| compound | system | method | remark | result |
|---|---|---|---|---|
| Ga vacancy near the pseudomorphic Al0.5Ga0.5N/GaN(0001) interface | 4.1 Å into the Al0.5Ga0.5N from interface 1, the Ga face, (0001), of GaN against Al0.5Ga0.5N, at a site bonded to 4 N | DFT-HSE06 | one site in one model; a metastable level; the defect moves or rebonds away from this site; this method missed its lab check; includes rebonding | Franck–Condon (vertical) charge transition level, +3 → +2, above the GaN valence band edge 2.15 eV; Franck-Condon shift in the final state of the +3 → +2 charge transition 1.12 eV; Franck–Condon (vertical) charge transition level, +2 → +3, above the GaN valence band edge -0.14 eV; Franck-Condon shift in the final state of the +2 → +3 charge transition 1.17 eV; mass-weighted atomic displacement on charge capture or emission, ΔQ (+3/+2) 4.1 amu^½ Å |
| V_Ga near the interface of HfO2 with the (0001) face of GaN | 1.6 Å into the GaN from interface 2, the N face, (000-1), of GaN against HfO2, at a site bonded to 4 N | DFT-HSE06 | one site in one model; a metastable level; the defect moves or rebonds away from this site; includes a wider rearrangement of the stack; not converged with the cell's size; this method missed its lab check; includes rebonding | Franck–Condon (vertical) charge transition level, +4 → +3, above the GaN valence band edge 2.31 eV; Franck-Condon shift in the final state of the +4 → +3 charge transition 1.04 eV; Franck–Condon (vertical) charge transition level, +3 → +4, above the GaN valence band edge -0.15 eV; Franck-Condon shift in the final state of the +3 → +4 charge transition 1.42 eV; mass-weighted atomic displacement on charge capture or emission, ΔQ (+4/+3) 14.5 amu^½ Å |
| interstitial O near the interface of Al2O3 on GaN(0001) | 3.2 Å into the GaN from interface 1, the Ga face, (0001), of GaN against Al2O3, bonded to 4 Ga at charge +2, bonded to 2 Ga + 1 N at charge 0 | DFT-HSE06 | one site in one model; a metastable level; includes a wider rearrangement of the stack; the defect moves or rebonds away from this site; this method missed its lab check; includes rebonding | Franck–Condon (vertical) charge transition level, +2 → +1, above the GaN valence band edge 2.29 eV; Franck-Condon shift in the final state of the +2 → +1 charge transition 1.00 eV; Franck–Condon (vertical) charge transition level, +1 → +2, above the GaN valence band edge 0.15 eV; Franck-Condon shift in the final state of the +1 → +2 charge transition 1.15 eV; mass-weighted atomic displacement on charge capture or emission, ΔQ (+2/+1) 3.8 amu^½ Å |